Calculations on monoclinic Cs₂KCr₃Te₆ in C2/m, No. 12 with r2SCAN yield a D_calc of 5.293 g/cc, a mean nearest-neighbour (NN) spacing of 3.016 Å, a lattice constant a of 7.266 Å, a length of lattice vector b of 12.58 Å, a length of lattice vector c of 8.758 Å and a β angle of the conventional unit cell of 106.1 degrees.